1. ordered Hf0.5Zr0.5CuGa in P-6m2: DFT (PBEsol) density of states N(E) averaged over approximately E_F ± 0.4 eV 0.666 states/eV per atom
2. BaIn4Bi2 in C2/m: PET-OMAD-S (machine-learned potential) (remark: doubtful: it relaxed to a cell whose proportions differ from the given one's by over 8%) minimum optical phonon frequency ω_min at the Γ point (imaginary modes negative) 31.82 cm⁻¹
3. gray As in R-3m, +1.5% uniaxial strain along [11-20]: MS-B86bl (remark: doubtful: the k-mesh, or the interpolation on it, may be too coarse) density of states N(E) averaged over approximately E_F ± 0.2 eV 0.090 states/eV per atom
4. Lu4Co2NiZn in R-3m, on the lattice of Sc4Co2NiZn: SevenNet-l3i5 (machine-learned potential) G_Hill 34.71 GPa, E_VRH 96.98 GPa, C11 200.5 GPa, C12 137.3 GPa, C13 135.6 GPa, C33 193.3 GPa
5. NaHSe in P4/nmm: r2SCAN+D3(BJ) E_f -0.69 eV atom⁻¹; vs experimental value: NaHSe (phase not stated): formation enthalpy = -27.8 kcal/mol (298 K)
6. Na2IrF6 in P-31m, +1% biaxial strain in the (0001) plane, other dimensions held: DFT (r2SCAN) total magnetic moment per atom 0.11 μ_B/atom
7. Cr2B3 in Cmcm, +1% uniaxial strain along [010], other dimensions held: DFT (r2SCAN) average distance from each atom to its closest neighbor 1.914 angstrom, shortest B–X distance (X in the first shell) 1.706 angstrom, first-shell B bond distance (max.) 1.769 angstrom
8. Fe5CoNi6 in Cmmm: PET-OMat-S (machine-learned potential) average volume per atom 11.1 A^3/atom
9. Pb4Cd2Se5Te in P-3m1: rVV10 average volume per atom 29.2 A^3/atom
10. ordered MgSnS1.5Se0.5 in R-3m: hybrid DFT (HSE06) theoretical energy band gap 0.28 eV
11. Pt2Rh3Al5 in P4/mmm: MACE-MPA-0 (machine-learned potential) C44 88.67 GPa, ν (Hill average) 0.393
12. Rb2In2PbSn in P4mm: DFT (PBEsol) average volume per atom 35.6 A^3/atom